Simulation summary

1. Zr6NO in R-3, neutral nitrogen vacancy, 32-atom supercell: HSEsol DOS near EF (about ±0.4 eV) 0.431 states/eV per atom